Crystal	Case	Theory	Calculated electronic band gap [eV]	measured
monoclinic InSe	+1.5% uniaxial strain along [010]	DFT-LDA	0.4	unstrained InSe (γ (InSe-I)): band gap 1.27 eV (298 K)